Computed values

formula	symmetry	theory	cell volume per atom [Å^3/atom]
Sn2GeN4	No. 11	DFT-r2SCAN	15.2